Computed values

According to MACE-MPA-0 (machine-learned potential), MgAgPS<sub>2</sub>O<sub>2</sub> (C2) has a shear modulus (Hill average) of 12.24 GPa, a Young's modulus (Hill average) of 32.41 GPa, a Poisson's ratio (Hill average) of 0.324, a longitudinal speed of sound in a polycrystal of 3.841 km/s, a transverse speed of sound in a polycrystal of 1.962 km/s and an elastic Debye temperature of 243.8 K.
According to PET-MAD-S 1.6 (machine-learned potential), Cd4AgAl3 (P4/mmm) has a shear modulus (Hill average) of 18.87 GPa, a Young's modulus (Hill average) of 52.13 GPa, an elastic constant C11 of 102.1 GPa, an elastic constant C12 of 67.54 GPa, an elastic constant C13 of 51.86 GPa and an elastic constant C33 of 114.3 GPa.
At the PET-OMat-S (machine-learned potential) level, Ru<sub>8</sub>Nb (I4/mmm) shows a shear modulus (Hill average) of 127.9 GPa, a Young's modulus (Hill average) of 331.1 GPa, an elastic constant C11 of 447.7 GPa, an elastic constant C12 of 144.7 GPa, an elastic constant C13 of 210.3 GPa and an elastic constant C33 of 392.0 GPa.
According to Stillinger-Weber (force field), Zn<sub>5</sub>Hg<sub>3</sub>S<sub>5</sub>Se<sub>3</sub> (P3m1) has a shear modulus (Hill average) of 26.63 GPa, a Young's modulus (Hill average) of 71.51 GPa, an elastic constant C11 of 108.9 GPa, an elastic constant C12 of 56.95 GPa, an elastic constant C13 of 56.41 GPa and an elastic constant C33 of 125.4 GPa.
At the r2SCAN meta-GGA level, Sc<sub>2</sub>MgSiO<sub>6</sub> (R-3) shows a shear modulus (Hill average) of 98.32 GPa, a Young's modulus (Hill average) of 244.3 GPa, an elastic constant C11 of 354.2 GPa, an elastic constant C12 of 135.3 GPa and an elastic constant C13 of 52.93 GPa.
At the SevenNet-0 (machine-learned potential) level, Zn<sub>6</sub>AgSc (P4/mmm) (remark: doubtful: it relaxed to a cell whose proportions differ from the given one's by over 8%) shows a shear modulus (Hill average) of 11.43 GPa, a Young's modulus (Hill average) of 32.74 GPa, an elastic constant C11 of 98.96 GPa, an elastic constant C12 of 69.91 GPa, an elastic constant C13 of 74.72 GPa and an elastic constant C33 of 91.66 GPa.
According to r2SCAN+D3(BJ), ZrSeS<sub>4</sub> (P2/m) has a shear modulus (Hill average) of 24.32 GPa, a Young's modulus (Hill average) of 59.78 GPa and a Poisson's ratio (Hill average) of 0.229.
At the MACE-MPA-0 (machine-learned potential) level, Cu3Ni3Cd2 (Pmmm) (on the lattice of Pt3Ni3Cd2) shows a shear modulus (Hill average) of 35.87 GPa, a Young's modulus (Hill average) of 92.16 GPa, a Poisson's ratio (Hill average) of 0.285, a longitudinal speed of sound in a polycrystal of 3.804 km/s, a transverse speed of sound in a polycrystal of 2.087 km/s and an elastic Debye temperature of 281.4 K.
According to r2SCAN meta-GGA, rock-salt LaN has a shear modulus (Hill average) of 71.74 GPa, a Young's modulus (Hill average) of 182.0 GPa, an elastic constant C11 of 221.9 GPa, an elastic constant C12 of 85.90 GPa and an elastic constant C44 of 74.34 GPa.
At the PET-OMat-S (machine-learned potential) level, Ta<sub>3</sub>V<sub>2</sub>Si<sub>4</sub> (P2<sub>1</sub>/c) shows a shear modulus (Hill average) of 111.2 GPa, a Young's modulus (Hill average) of 279.0 GPa, a Poisson's ratio (Hill average) of 0.255, a longitudinal speed of sound in a polycrystal of 5.967 km/s, a transverse speed of sound in a polycrystal of 3.422 km/s and an elastic Debye temperature of 461.9 K.
At the MACE-MPA-0 (machine-learned potential) level, Ti<sub>2</sub>N<sub>2</sub>Te (P-3m1) shows a shear modulus (Hill average) of 36.93 GPa, a Young's modulus (Hill average) of 98.83 GPa, an elastic constant C11 of 170.3 GPa, an elastic constant C12 of 109.7 GPa, an elastic constant C13 of 66.36 GPa and an elastic constant C33 of 122.8 GPa.
According to PET-OMAD-S (machine-learned potential), W<sub>2</sub>NbGe<sub>2</sub>Si<sub>4</sub> (Fmm2) has a shear modulus (Hill average) of 140.7 GPa, a Young's modulus (Hill average) of 337.6 GPa, a Poisson's ratio (Hill average) of 0.200, a longitudinal speed of sound in a polycrystal of 6.343 km/s, a transverse speed of sound in a polycrystal of 3.886 km/s and an elastic Debye temperature of 527.2 K.
According to GGA-PBEsol, Rb<sub>3</sub>K<sub>3</sub>H<sub>4</sub>Cl<sub>2</sub> (C2) has a shear modulus (Hill average) of 8.96 GPa, a Young's modulus (Hill average) of 22.18 GPa, a Poisson's ratio (Hill average) of 0.237, a longitudinal speed of sound in a polycrystal of 3.395 km/s and a transverse speed of sound in a polycrystal of 1.993 km/s.
At the SevenNet-l3i5 (machine-learned potential) level, SnBePb<sub>2</sub>Te<sub>4</sub> (P2/m) shows a shear modulus (Hill average) of 13.13 GPa, a Young's modulus (Hill average) of 35.19 GPa, a Poisson's ratio (Hill average) of 0.340, a longitudinal speed of sound in a polycrystal of 2.769 km/s, a transverse speed of sound in a polycrystal of 1.364 km/s and an elastic Debye temperature of 145.2 K.
According to PET-OMat-S (machine-learned potential), HfCoCu<sub>2</sub>Se<sub>4</sub> (I-42m) has a shear modulus (Hill average) of 13.55 GPa, a Young's modulus (Hill average) of 38.04 GPa, an elastic constant C11 of 79.16 GPa, an elastic constant C12 of 62.61 GPa, an elastic constant C13 of 58.97 GPa and an elastic constant C33 of 75.46 GPa.
At the EAM (force field) level, CoPtPd2 (I-4m2) shows a shear modulus (Hill average) of 69.24 GPa, a Young's modulus (Hill average) of 190.1 GPa, an elastic constant C11 of 301.9 GPa, an elastic constant C12 of 222.0 GPa, an elastic constant C13 of 222.1 GPa and an elastic constant C33 of 308.3 GPa.
According to GGA-PBEsol, Fe<sub>2</sub>Sb<sub>3</sub> (R-3c) has a shear modulus (Hill average) of 44.94 GPa, a Young's modulus (Hill average) of 119.6 GPa, an elastic constant C11 of 152.5 GPa, an elastic constant C12 of 109.4 GPa, an elastic constant C13 of 93.55 GPa and an elastic constant C33 of 164.5 GPa.
According to r2SCAN meta-GGA, BeCP<sub>2</sub> (I-42d) has a shear modulus (Hill average) of 19.72 GPa, a Young's modulus (Hill average) of 51.57 GPa, an elastic constant C11 of 48.72 GPa, an elastic constant C12 of 22.12 GPa and an elastic constant C13 of 45.68 GPa.
At the SevenNet-0 (machine-learned potential) level, LaMg<sub>2</sub>SbO<sub>6</sub> (R3) shows a shear modulus (Hill average) of 56.31 GPa, a Young's modulus (Hill average) of 145.7 GPa, an elastic constant C11 of 211.8 GPa, an elastic constant C12 of 95.01 GPa, an elastic constant C13 of 69.23 GPa and an elastic constant C33 of 178.2 GPa.
At the MACE-MPA-0 (machine-learned potential) level, Co2PtNi (Pmma) shows a shear modulus (Hill average) of 107.6 GPa, a Young's modulus (Hill average) of 278.4 GPa, a Poisson's ratio (Hill average) of 0.294, a longitudinal speed of sound in a polycrystal of 5.414 km/s, a transverse speed of sound in a polycrystal of 2.926 km/s and an elastic Debye temperature of 421.5 K.
According to PET-MAD-S 1.6 (machine-learned potential), MgCd<sub>3</sub>SSe<sub>3</sub> (P3m1) has a shear modulus (Hill average) of 16.83 GPa, a Young's modulus (Hill average) of 45.47 GPa, an elastic constant C11 of 74.05 GPa, an elastic constant C12 of 40.53 GPa, an elastic constant C13 of 36.33 GPa and an elastic constant C33 of 82.42 GPa.
At the PET-OMat-S (machine-learned potential) level, Ni<sub>8</sub>V (I4/mmm) shows a shear modulus (Hill average) of 92.40 GPa, a Young's modulus (Hill average) of 240.8 GPa, an elastic constant C11 of 352.0 GPa, an elastic constant C12 of 86.45 GPa, an elastic constant C13 of 170.8 GPa and an elastic constant C33 of 274.3 GPa.
According to MACE-MPA-0 (machine-learned potential), CoIrMo<sub>2</sub> (P4/mmm) has a shear modulus (Hill average) of 138.0 GPa, a Young's modulus (Hill average) of 358.2 GPa, an elastic constant C11 of 407.6 GPa, an elastic constant C12 of 242.3 GPa, an elastic constant C13 of 214.8 GPa and an elastic constant C33 of 500.2 GPa.
According to rVV10, MoSeTe (P3m1) has a shear modulus (Hill average) of 23.44 GPa, a Young's modulus (Hill average) of 59.72 GPa, an elastic constant C11 of 127.5 GPa, an elastic constant C12 of 9.11 GPa, an elastic constant C13 of 27.95 GPa and an elastic constant C33 of 45.63 GPa.